Formula & Symmetry & System & Method & Remark & Result \\
\hline
ZnGe0.5Sn0.5P2 & I-42d, no. 122 & disordered solid solution & HSE06 & - & energy of the lowest conduction band near the k-point (0.14, 0, 1) above the valence-band top 1.89 eV; energy of the lowest conduction band near the k-point (0, 0, 0.66) above the valence-band top 2.08 eV \\
Mn0.75Sc0.25CoSi & Pnma & random alloy & r²SCAN & - & mean abs. μ_spin in Mn spheres 3.48 μB; mean abs. μ_spin in Sc spheres 0.12 μB; mean abs. μ_spin in Co spheres 0.63 μB; mean abs. μ_spin in Si spheres 0.07 μB \\
In2Se2S & I4_1md, no. 109 & Ho on the In site & r2SCAN+rVV10 with HSE06 band edges & - & non-4f unpaired-electron count for net charge +1 1; non-4f unpaired-electron count for net charge 0 0.00; non-4f unpaired-electron count for net charge -2 0.00 \\
CuHg2AlS4 & I-4, no. 82 & vacancy on the Hg sublattice, Wyckoff position 2c at (0, 0.5, 0.25), growth conditions giving the defect its lowest formation energy & r2SCAN with HSE06 band edges & - & formation energy at the VBM for charge state +2 2.00 eV; formation energy at the VBM for charge state +1 2.01 eV; formation energy at the VBM for charge state 0 1.89 eV; formation energy at the VBM for charge state -1 2.12 eV; formation energy at the VBM for charge state -2 2.36 eV \\
Ba3MgSb2O9 & P6_3/mmc, no. 194 & vacancy on the O sublattice, 6h site at (0.52, 0.04, 0.25) & HSE06 & further charges may be stable & charge-state transition level (2+/0) referenced to the VBM 2.69 eV; charge-state transition level (2+/0) under the CBM 2.13 eV; charge-state transition level (0/2-) referenced to the VBM 4.05 eV; charge-state transition level (0/2-) under the CBM 0.77 eV \\
(010) C2H2AgClN2S2 surface & P2_12_12_1, no. 19 & outermost layer H (out of NH), subsurface Cl, S, AgC, N (out of NH) and C & r2SCAN+rVV10 & - & directionally averaged tensile surface stress -0.1 N/m \\
MgBeSn2As4 & I-4, no. 82 & Li on the Mg site & r2SCAN+rVV10 with HSE06 band edges & further charges may be stable & number of unpaired electrons in the 0 charge state 1; number of unpaired electrons in the -1 charge state 0.00 \\
Mg3ZnGa & C2/m & neutral Zn vacancy, Zn-rich & r²SCAN & - & energy of formation 0.5 eV \\